PBEsol ΔSCF on HSE06 geometries run on Si4O5N2 on (001) silicon, Si atom (bonded to 2 N at 1.80 to 1.88 Å and 2 Si at 2.40 to 2.51 Å; 1.6 Å from the defect's centre; 1.5 Å into the amorphous Si4O5N2 from the interface) at an N vacancy (charge 0; spin moment 1 μB; 1.6 Å into the amorphous Si4O5N2 from the interface) in a stack (remark: atoms' shifts narrowly missed their lab check; one small model of the interface; the carrier is trapped on other atoms nearby; the frozen core made Si's shifts 12% too large in test molecules; includes this model's interface dipole) finished: Si 2p initial-state shift with respect to the average binding energy in the interior of the silicon without the defect = 1.45 eV, Si 2p final-state shift, referenced to the mean peak position in the interior of the pristine Si = 0.63 eV